compound  case  theory  remark  standard Gibbs free energy change at 25 °C [kJ/mol]
aqueous conversion of [Sb(H2PO4)2(OH)(H2O)] (seesaw, singlet, ligand bound by 2 phosphoryl O, protonated at phosphoryl O ×4) to [Sb(HPO4)(H2PO4)(H2O)2] (seesaw, singlet, ligand bound by 2 phosphoryl O, protonated at phosphoryl O ×3)  balanced by liquid water; ligand, in any protonation state: phosphate  ωB97M-V/SMD//B3LYP-D4 with no outer waters  not checked against measurements  10.8
aqueous conversion of [Sr(C10H12N2O8)(H2O)3]²⁻ (tricapped trigonal prismatic, singlet, ligand bound by 2 amine N and 4 carboxyl O) to [Sr(C10H12N2O8)(H2O)]²⁻ (pentagonal bipyramidal, singlet, ligand bound by 2 amine N and 4 carboxyl O)  balanced by liquid water; ligand, in any protonation state: ethylenediaminetetraacetate  LC-ωPBE-D3(BJ)/SMD//B3LYP-D4 with no outer waters  not checked against measurements  -24.0
the aqueous conversion of [Cd(H3SiO4)(OH)(H2O)4] (distorted octahedral, singlet, ligand bound by 1 O, protonated at O ×3) to [Cd(H3SiO4)(OH)(H2O)3] (trigonal bipyramidal, singlet, ligand bound by 1 O, protonated at O ×3)  balanced by liquid water; ligand, in any protonation state: silicate  r2SCAN-D4/SMD//B3LYP-D4 with no outer waters  not checked against measurements  0.9
aqueous conversion of [Mn(H2PO4)(OH)(H2O)4]⁺ (octahedral, quintet, ligand bound by 1 phosphoryl O, protonated at phosphoryl O ×2) to [Mn(HPO4)(H2O)4]⁺ (octahedral, quintet, ligand bound by 2 phosphoryl O, protonated at phosphoryl O)  balanced by liquid water; ligand, in any protonation state: phosphate  LC-ωPBE-D3(BJ)/SMD//B3LYP-D4 with no outer waters  not checked against measurements  4.5
aqueous conversion of [Mn(SO4)(H2O)5]⁺ (octahedral, quintet, ligand bound by 1 sulfuryl O) to [Mn(SO4)(H2O)4]⁺ (octahedral, quintet, ligand bound by 2 sulfuryl O)  balanced by liquid water; ligand, in any protonation state: sulfate  r2SCAN-D4/SMD//B3LYP-D4 with no outer waters  not checked against measurements  0.1
aqueous conversion of [Hf(C3H4O3)(OH)4]²⁻ (distorted octahedral, singlet, ligand bound by 1 alcohol O and 1 carboxyl O) to [Hf(C3H5O3)(OH)5]²⁻ (octahedral, singlet, ligand bound by 1 carboxyl O, protonated at alcohol O)  balanced by liquid water; ligand, in any protonation state: L-lactate  r2SCAN-D4/SMD//B3LYP-D4 with no outer waters  not checked against measurements  28.4
aqueous conversion of [WO2(C6H5O)(OH)2]⁻ (trigonal bipyramidal, singlet, ligand bound by 1 phenolic O) to [WO2(C6H5O)(OH)2(H2O)]⁻ (octahedral, singlet, ligand bound by 1 phenolic O)  balanced by liquid water; ligand, in any protonation state: phenolate  r2SCAN-D4/SMD//B3LYP-D4 with no outer waters  not checked against measurements  10.3
aqueous conversion of [V(C2H5O7P2)(OH)(H2O)3]⁻ (octahedral, triplet, ligand bound by 2 phosphoryl O, protonated at alcohol O and phosphoryl O) to [V(C2H6O7P2)(OH)2(H2O)2]⁻ (octahedral, triplet, ligand bound by 2 phosphoryl O, protonated at alcohol O and phosphoryl O ×2)  balanced by liquid water; ligand, in any protonation state: 1-hydroxyethane-1,1-diphosphonate  ωB97M-V/SMD//B3LYP-D4 with no outer waters  not checked against measurements  1.2